Computed values

We ran r²SCAN on a complex of a Si monovacancy and P substituting for Si in α-quartz silica [P3221] (charge -3, atom: O with 1 P at 1.46 Å, 1.5 Å from the defect) and found that its ground-state q_Bader(O) is -1.45 e and its Bader charge difference Δq of O (defective minus pristine crystal) is 0.17 e.